Calculated properties

Crystal, Space group, Functional, Theoretical minimum direct band gap [eV], Theoretical band gap including spin-orbit coupling [eV]
RaNbO2N, P4/mmm, HSE06 hybrid DFT, 1.08, 0.67